formula	symmetry	case	theory	remark	result
a-InGaZnO (In:Ga:Zn = 10:1:1)	-	O atom (bonded to 2 In and 1 Ga; to 2 In, 1 Ga and 1 Zn without the defect; 3.19 Å from the defect) at interstitial H (charge +1; as a hydroxyl; nearest metals In at 2.7 Å, In at 2.7 Å, In at 2.9 Å, Zn at 3.1 Å and In at 3.1 Å)	r2SCAN	not checked against measurements; a learned potential made the glass; without the cell's charged background, about 0.2 eV higher per unit of positive charge; with the core hole its sign may differ	initial-state O 1s binding-energy shift (relative to its element's mean in the defect-free film) -0.23 eV; initial-state O 1s binding-energy shift (relative to the same atom without the defect) 0.04 eV
solid Mn2(C4H14NSi2)4 (C4H14NSi2 has SMILES C[SiH](C)[N-][SiH](C)C)	-	1 formula unit per primitive cell of the P-1 molecular crystal	rev-vdW-DF2	the crystal's bond lengths may be wrong, to judge by measurements	lowest optical phonon wavenumber at Γ 24 cm-1
InGaZnO4 in the amorphous state	-	one N2 molecule	transition-state theory on r2SCAN+rVV10	not checked against measurements; a learned potential made the glass; uncertain by an order of magnitude or more; a real film may be far more permeable; in some cells the gas reacts beyond the saddle, or the gas is partly an ion, which semilocal DFT favours, or a lower path may be missing, or what the saddle joins is unconfirmed, or the barrier is only a lower bound for its path, or one of the path's saddles is unconfirmed, so the barrier may be too low	log10 of the permeability in mol/(m s Pa) (dilute gas, 25 °C, median over 5 cells) -80.4; log10 of the permeability in mol/(m s Pa) (dilute gas, 200 °C, median over 5 cells) -56.5; log10 of the permeability in mol/(m s Pa) (dilute gas, 400 °C, median over 5 cells) -44.3
bare, unpassivated (-111) surface of the monoclinic polymorph of HfO2	-	Cl atom (bonded to Mo, and to Hf of the surface; Cl-Mo 2.60 Å, Cl-surface Hf 2.65 Å) of intact adsorbed MoOCl4, 0.76 nm⁻² coverage	r2SCAN on r2SCAN+rVV10 geometries	-	Bader charge of Cl (ground state) -0.64 e; Bader charge of Cl (with the core hole, counting its charge) 0.03 e; adsorbate's gain of Bader electrons with the core hole (which overstates the charge transfer) 0.18
otherwise clean AlAs(110)	-	reaction H2(g) + CH3* → H* + CH4(g) (exchange with a surface group; the molecule's H atom bonds to the surface group's C atom, and the rest of the molecule stays on the surface) at a surface Al atom, a neighbouring As bears H, 1.36 nm² cell	transition-state theory on ωB97M-V//r2SCAN+rVV10	not checked against measurements	log10 of the rate of crossing the barrier in s⁻¹ (from the gas at 1 Torr, per free site, 400 °C) -6.3; log10 of the rate of crossing the barrier in s⁻¹ (from the gas at 1 Torr, per free site, 550 °C) -4.5; log10 of the rate of crossing the barrier in s⁻¹ (from the gas at 1 Torr, per free site, 700 °C) -3.3
short-circuited W(110)/Hf0.5Zr0.5O2(001)/W(110) capacitor with a polar Pca2_1 film	-	8 cation planes thick, ordered alloy, bcc W strained to fit the film, abrupt single-domain model, polarization counted from cubic fluorite, with Hf in place of all the outermost cations at its top interface, polarized away from the top interface, planes counted from the interface that the polarization points away from	r2SCAN+rVV10	not checked against measurements	density of states at the Fermi level in cation plane 1 0.10 per eV per cation; density of states at the Fermi level in cation plane 2 0.0048 per eV per cation; density of states at the Fermi level in cation plane 3 0.00025 per eV per cation; density of states at the Fermi level in cation plane 4 1.9e-05 per eV per cation; density of states at the Fermi level in cation plane 5 4.8e-05 per eV per cation; density of states at the Fermi level in cation plane 6 0.00056 per eV per cation
interstitial oxygen near the interface between amorphous Al2O3 and the underlying amorphous InGa3Zn2O8	-	within amorphous InGa3Zn2O8, 6.9 Å off interface 2, attached to 2 O in charge state q = +2, to 1 Ga and 2 In in charge state q = -2	HSE06	one site in one model; this method missed its lab check; includes rebonding	vertical level above valence band of amorphous InGa3Zn2O8 (charge +1 to 0) 3.68 eV; relaxation energy after the vertical transition (charge +1 to 0) 2.12 eV; mass-weighted displacement ΔQ between the charge states (+1/0) 16.1 amu^½ Å
clean (10-10) facet of GaN	-	ordered monolayer of the thiol C6HF5S (R-SH → RS* + H*, R = pentafluorophenyl, H* on a surface anion), surface density 2.43 molecules per nm², 2 in each cell	BEEF-vdW on rev-vdW-DF2 geometries	not checked against measurements	reaction energy per molecule (from the uncoated surface and the gas, negative if favourable) -2.89 eV
α-cristobalite SiO2(101) with 4.9 Si-H per nm²	-	etch step (*O)3SiH + HF(g) + H2O(g) → (*O)2SiHF + *OH + H2O(g) (HF breaking the Si-O back bond, with H2O as the proton's relay), 1.63 nm² cell	transition-state theory on rev-vdW-DF2//r2SCAN+rVV10	r2SCAN+rVV10 missed its lab check on barriers	log10 of the rate constant of crossing the barrier in s⁻¹ (from the adsorbed state, 25 °C) -1.5; log10 of the rate constant of crossing the barrier in s⁻¹ (from the adsorbed state, 250 °C) 3.5; log10 of the rate constant of crossing the barrier in s⁻¹ (from the adsorbed state, 600 °C) 6.2
MoBr4 adsorbed on Si-terminated tetragonal MoSi2(112) precovered with 5.6 I per nm²	-	1.24 nm² cell	optB88-vdW//rev-vdW-DF2	the same calculation in rev-vdW-DF2 missed its lab check on clean surfaces; the surface itself rearranges; the layer rearranges into a higher form than its reference, and a lower one may exist; it may split as it lands; the search may have missed a lower arrangement of the layer	change in adsorption energy from the clean surface (positive if weaker) 2.82 eV
aqueous reaction in which the HO2⁻ anion oxidizes the silicon–germanium bond of the SiGe model cluster SiH2(GeH3)-GeH3	-	+1 explicit H2O, [etchant] = 1 M, multi-step oxidation mechanism	ωB97M-V/C-PCM//B3LYP-D4	this method missed its lab check; with so few waters the separated reactants lie too high, so the etchant seems too reactive	Gibbs energy of the reactant complex relative to the separated reactants (25 °C) 36.5 kJ/mol; Gibbs energy of the first transition state relative to the separated reactants (Si-O forms, 25 °C) 21.9 kJ/mol; Gibbs energy of the intermediate relative to the separated reactants (adduct, 25 °C) -18.3 kJ/mol; Gibbs energy of the second transition state relative to the separated reactants (Ge-O forms, Si-Ge breaks and O-O breaks, 25 °C) 16.8 kJ/mol; Gibbs energy of the product complex relative to the separated reactants (25 °C) -427.9 kJ/mol
Si,Ce-codoped polar orthorhombic Hf0.5Zr0.5O2 (Pca2₁) with 3.12% Si and 3.12% Ce on the cation sites	-	zero stress, one Hf15Zr15SiCeO64 SQS supercell, coherent switching, oxygen moving across the cation planes, Pbcm pathway	r2SCAN+rVV10	-	volume per cation site (at the transition state) 32.73 Å³; theoretical band gap (at the transition state) 2.25 eV
the reaction Ru(Me-amd)2(CO)2* → Ru(Me-amd)2(CO)* + CO* on Al-terminated RuAl(100) precovered with 4.3 C2H5 per nm²	-	1.61 nm² cell, Me-amd: N,N'-dimethylacetamidinate	r2SCAN+rVV10//rev-vdW-DF2	the same calculation in rev-vdW-DF2 missed its lab check on clean surfaces' barriers	activation barrier from the adsorbed reactant 1.68 eV; energy of the transition state relative to the gas-phase reactant 0.54 eV
Hf(NMe2)4 adsorbed on bare WC(0001), ending in W	-	1.14 intact molecules per nm²	vdW-DF2	at best metastable, as a reacted form is lower in r2SCAN+rVV10	shortest bond from adsorbate N to surface W 2.47 Å
rutile GeO2	P42/mnm	Rh on Ge's site, net spin 2 μB at charge +1 and 1 μB at charge 0	HISS	such barriers missed their lab check, and real ones can be far lower	classical capture barrier from the configuration-coordinate curves (hole capture at charge 0) 0.01 eV; Marcus capture barrier (hole capture at charge 0) 0.00 eV
short-circuited TiN(111)/wz-Al0.67Sc0.33N(0001)/TiN(111) heterostructure with each electrode terminated by its Ti plane	-	d = 8 cation planes, chain-ordered alloy, rock-salt TiN strained to the film, ideal abrupt interfaces, one domain, Mo for the metal of the first electrode plane at the top interface, polarized away from the top interface	r2SCAN+rVV10	not checked against measurements; the electrode is strained by up to 5.6%; an electrode reconstructed	out-of-plane zero-field polarization of the structure in the film's middle (counted from the layered hexagonal structure) 111.0 μC/cm²; electric displacement field in the film's middle 113.4 μC/cm²; out-of-plane strain in the film's middle (relative to the bulk at the same in-plane lattice) 0.7 %